Simulation summary

Crystal	Space group	Method	Magnetic moment [Bohr magnetons per atom]
monoclinic Bi3FeMo2O12	-	r2SCAN	0.00
N4SiTa3	Pm-3m, no. 221	r2SCAN	0.00
Ru3Si2Zn	P-3m1, no. 164	r2SCAN	0.00
Bi2RhSr	Cmcm, no. 63	r2SCAN+rVV10	0.00
MnGaAl2	I4/mmm	r2SCAN	0.00
BeGe2N4Zn	I-4, no. 82	r2SCAN+rVV10	0.00
CdInPSe	R3m, no. 160	r2SCAN	0.00
LaNbO4	I41/a	HSE06	0.00